First-principles data

Crystal; Symmetry; System; Method; Result
Al5N3As2; C2, no. 5; -; hybrid DFT (HSE06); volume per atom 14.2 Å³ per atom
SnZrBr6; R-3, no. 148; -; DFT (PBEsol); "directional harmonic mean hole mass ⟨1/mh*⟩⁻¹ 1.087 m0; isotropic shear modulus μ (Hill approximation) 10.48 GPa; Young's modulus (Voigt–Reuss–Hill average) 26.12 GPa; C11 29.46 GPa; C12 6.88 GPa"
Pt2CuIn4; R-3m, no. 166; (11-20)-oriented surface, 8.6 Å slab; DFT (r2SCAN); surface energy σ 0.93 J m⁻²
CaScS2; R-3m, no. 166; neutral vacancy on the Sc sublattice (VSc), 28-atom supercell; DFT (PBEsol); density of electronic states g(E) within roughly 0.4 eV on either side of the Fermi level 0.330 states/eV per atom
Ta2Cr3Fe; R-3m; -; DFT (LDA); magnetic moment per atom 0.17 μB/atom
Sn7Ge2Si5; R3m, no. 160; As-on-Ge substitution (AsGe) (next to 1 Si and 3 Sn), 1 out of 6; DFT (PBEsol); density of electronic states g(E) within roughly 0.4 eV on either side of the Fermi level 0.207 states/eV per atom
MgCd2Sn2Se5; Cm, no. 8; neutral vacancy on the Sn sublattice (VSn) (site 2 of 2), 30-atom host supercell, chemical potentials taken from the elemental phases; SevenNet-0 (machine-learned potential); E_form 0.58 eV
WMoSi4C6; P3m1, no. 156; Al-on-Si substitution (AlSi) (site 1 of 4), 1 out of 16; PET-OMAD-S (machine-learned potential); energy of substitution 0.83 eV
Sc3CoAl3Sn2; P31m, no. 157; neutral interstitial C (C_i), 27-atom supercell; hybrid DFT (HSE06); density of electronic states g(E) within roughly 0.4 eV on either side of the Fermi level 0.307 states/eV per atom
Cr2CoGaO6; R3; -; PBEsol+U; largest atomic spin magnetic moment 2.449 Bohr magnetons
BaInSb; Pnma, no. 62; -; PET-OMAD-S (machine-learned potential); lowest Γ-point phonon frequency excluding acoustic modes (imaginary reported as negative) 28.56 cm^-1
Au3CuIn2Sn6; P-3m1; (10-10) surface, 7.6 Å film; r2SCAN+D3(BJ); computed electronic band gap 0.00 eV